DFT results

Bi2TeO6 in P21/c, Te on Bi's site
functional: HSE
transition level above valence band (+1/-1): 3.57 eV
transition level below conduction band (+1/-1): 1.35 eV